compound; case; theory; remark; base-10 logarithm of the uptake rate on Ru(0001) relative to Al2O3 at 150 °C
Ru(0001) (clean) vs. a-Al2O3 (7.2 OH nm⁻²); initial uptake of (ethylcyclopentadienyl)(pyrrolyl)ruthenium with no inhibitor, precursor supplied at 10 Pa; transition-state theory on r²SCAN+rVV10 (no better than guessing on published processes); "this method missed its lab check on sticking probabilities; first steps on ideal surfaces, not a film's selectivity; one patch of a glass that a learned potential made; the slab has a lower form; this approach missed its lab check on selectivity; uptake on Al2O3 is rough; uptake on Ru(0001) may be too high"; 0.0